Calculated properties

Task: estimate the HISS result for an As dangling bond (backed by two Ga and one In) with O in place of the As near the interface of Al2O3 on In0.5Ga0.5As(110) (1.0 Å into the In0.5Ga0.5As from interface 2, the lower (110) face of In0.5Ga0.5As against Al2O3) (remark: one site in one model; the defect moves or rebonds away from this site; a nearby site is lower; a lower state of another sort isn't counted; includes a wider rearrangement of the stack; the same calculation in HSE06 missed its lab check).
Answer: 0/-2 trap level above the In0.5Ga0.5As valence band edge 0.41 eV